Calculated properties

Task: estimate the PBEsol ΔSCF on r²SCAN geometries result for Si-site C neighboring interstitial Li (C(Si)–Li(i)) in alpha-quartz SiO2 (charge -1, atom: C with 2 O at 1.33 to 1.36 Å, part of the defect) (remark: such values missed their lab check).
Answer: C 1s core-level binding energy shift relative to substitutional C on the Si site in charge state 0 -5.54 eV

Q: What does r²SCAN ΔSCF on r²SCAN+rVV10 geometries give for a C atom (in C12H30HfN3; bonded to 2 H, N, C and Hf) of the adsorbed product of the step O-H* + Hf(NEt2)4 → O-Hf(NEt2)3* + HNEt2 on hydroxylated monoclinic HfO2(-111), with 2.3 terminal OH and 2.3 bridging OH per nm² (coverage 0.76 per nm²) (remark: not checked against measurements; the product may have lower forms)?
A: The core-level C 1s binding-energy shift (relative to C bonded to 2 H, N and C in gaseous Hf(NEt2)4) is 0.09 eV, the initial-state part of the C 1s shift (relative to C bonded to 2 H, N and C in gaseous Hf(NEt2)4) is 1.23 eV and the final-state (screening) part of the C 1s shift (relative to C bonded to 2 H, N and C in gaseous Hf(NEt2)4) is -1.14 eV.

Task: estimate the RPBE ΔSCF on r²SCAN+rVV10 geometries result for a C atom (bonded to 3 H and N; one of 2 alike) of intact adsorbed HNMe2 on Mo(110) (clean surface) (surface coverage 0.89 nm⁻²) (remark: not checked against measurements).
Answer: core-level C 1s binding-energy shift (relative to C bonded to 3 H and N in gaseous HNMe2, after adding the adsorbate-free surface's work function) -1.06 eV

Task: estimate the RPBE ΔSCF on r²SCAN+rVV10 geometries result for a C atom (in C6H14N; bonded to 3 H and C; one of 4 alike) of the adsorbed product of the step SiH3(NiPr2) → SiH3* + NiPr2* on Ru(0001) (clean surface) (surface coverage 0.99 nm⁻²) (remark: not checked against measurements; the product may have lower forms; a charge-transfer final state, so the main line may lie higher).
Answer: binding-energy shift ΔE_B of the C 1s level from that of C bound to 3 H and one C in gaseous SiH3(NiPr2) after addition of the adsorbate-free surface's work function φ -0.64 eV

Task: estimate the HSE06 ΔSCF on r²SCAN+rVV10 geometries result for a C atom (in C2H5Al; bonded to 2 H, C and Al) of reacted AlEt3 (split into C2H5Al (on O) and 2 × C2H5 (on Al)) on bare alpha-Al2O3 (0001) (surface coverage 0.73 nm⁻²) (remark: not checked against measurements; other products may be lower).
Answer: C 1s BE shift from C bound to 2 H, C and Al in gas-phase TEAl -1.27 eV